Calculated properties

GaAlN2 (P3m1) by rSCAN → hole mass (harmonic mean over directions) 0.697 m_e
Cd2Mg3SSe4 (R3m) by r²SCAN+rVV10 → hole mass (harmonic mean over directions) 0.505 m_e
BaLaNO (R3m) by PBEsol+D4 → hole mass (harmonic mean over directions) 1.039 m_e, elastic constant C11 143.4 GPa, elastic constant C12 93.37 GPa, elastic constant C13 64.90 GPa, elastic constant C33 160.8 GPa, elastic constant C44 -5.14 GPa
Mg2AlBiO6 (R3) by LDA (remark: doubtful) → hole mass (harmonic mean over directions) 1.919 m_e
Be2HgZn3Te6 (P3m1) by PBEsol → hole mass (harmonic mean over directions) 0.255 m_e, shear modulus (Hill average) 24.19 GPa, Young's modulus (Hill average) 62.64 GPa, elastic constant C11 82.07 GPa, elastic constant C12 34.63 GPa
ZnSiO3 (R3c) by r²SCAN+D3(BJ) → hole mass (harmonic mean over directions) 1.980 m_e
SrCa2PbTeSe3 (Pm) by PBEsol (remark: doubtful) → hole mass (harmonic mean over directions) 0.537 m_e
KAg3ZrSe4 (P-43m) by PBEsol → hole mass (harmonic mean over directions) 0.641 m_e, shear modulus (Hill average) 3.40 GPa, Young's modulus (Hill average) 9.89 GPa, elastic constant C11 54.10 GPa, elastic constant C12 25.56 GPa
ZnGeN2 (R-3m) by PBEsol → hole mass (harmonic mean over directions) 0.621 m_e, shear modulus (Hill average) 102.1 GPa, Young's modulus (Hill average) 264.5 GPa, elastic constant C11 444.5 GPa, elastic constant C12 126.6 GPa
RbMgAs3O6 (R3) by PBEsol → hole mass (harmonic mean over directions) 2.092 m_e, shear modulus (Hill average) 12.64 GPa, Young's modulus (Hill average) 31.17 GPa, elastic constant C11 26.77 GPa, elastic constant C12 7.12 GPa
Ag2CdSiSe4 (Pmn21) by MS-PBEl → hole mass (harmonic mean over directions) 0.763 m_e
LiCuAl2Se4 (I-42m) by PBEsol (remark: doubtful) → hole mass (harmonic mean over directions) 0.575 m_e